- C₁₈H₁₄N₂O₃S in P1̄: r2SCAN+rVV10 computed smallest valence-to-conduction band separation at the same k-point 2.24 eV
- Mg₂Ni₃Ir in R3̄m: DFT-r2SCAN reflectivity for light of wavelength 450 nm 61 %, reflectivity for light of wavelength 550 nm 64 %, reflectivity for light of wavelength 633 nm 66 %, reflectivity for light of wavelength 650 nm 65 %
- Sr2AlSbO6 in Fm-3m: r2SCAN with spin–orbit coupling spin-orbit splitting energy Δ_0 of the valence band 0.019 eV, valence-band spin splitting Δ_v 0.00 meV, valence-band spin-splitting strength α_v 0.00 eV Å, CB spin splitting 0.00 meV, CB spin-splitting coefficient α 0.00 eV Å
- TaCr₃Ga₂C₂ in P3m1: DFT-r2SCAN heat of formation -0.21 eV per atom
- Ba₂AgPuO₆ in I4/m: DFT-r2SCAN in-plane electron effective mass m*_ab 7.8 m_0, effective electron mass in the c direction 14 m_0
- Y₃Ir₂Sn₄ in C2/m: DFT-r2SCAN real part of the dielectric constant at a wavelength of 633 nm 5.8, imaginary permittivity ε″ at 633 nm 19
- MgZn2-type KAu₂: DFT-r2SCAN (remark: metallic, and in good metals electrons carry most of the heat) electronic thermal conductivity from the Wiedemann–Franz law at room temperature 36 W m-1 K-1, B/G ratio 2.50, compressional wave velocity 3.02 km s⁻¹, v_t 1.54 km s⁻¹, average sound speed v_avg 1.73 km s⁻¹, T_Debye 181 K, lower limit of lattice thermal conductivity 0.42 W m-1 K-1
- Zn₂Mn(PO₄)₂ in P1̄: r2SCAN+U shifted to the HSE06 gap n(0) 1.71, ε_inf 2.91, refractive index at 589 nm 1.72, optical birefringence (λ → ∞) 0.033, Δn at 589 nm 0.034, Abbe coefficient 64
- K₂Pt(CO₃)₂ in C2/m: DFT-r2SCAN average Bader volume per K atom 19.5 Å^3, average Bader volume per Pt atom 21.7 Å^3, average Bader volume per C atom 3.0 Å^3, average Bader volume per O atom 14.8 Å^3
- ScRhB4 in Cmmm: DFT-r2SCAN modulus of rigidity 157 GPa, Young's modulus E 385 GPa, ν 0.23, D_calc 5.60 g/cm³, inverse volume compressibility 235 GPa, elastic anisotropy (universal index) 0.31
- Cu₃ZnTe₄ in P4̄3m: DFT-r2SCAN heat of formation -0.13 eV per atom
- Zr₅MnRu₄ in P4/mmm: DFT-r2SCAN DOS at E_F 0.51 per eV per atom
- ZrRh2Ag in P4/mmm: DFT-r2SCAN real part of the dielectric constant at a wavelength of 633 nm 24, imaginary permittivity ε″ at 633 nm 29
- Ti₂Mn₃Ga in P6₃/mmc: DFT-r2SCAN optical absorption per unit volume of a small spherical particle in water between 400 and 700 nm 13 μm²/μm³, optical absorption per unit volume of a small spherical particle in water between 700 and 1350 nm 4.0 μm²/μm³
- SrCu2Ga2Al in Cmcm: DFT-r2SCAN DOS at E_F 0.20 per eV per atom
- Co₃InGe₂ in P6/mmm: DFT-r2SCAN computed VBM–CBM gap 0.00 eV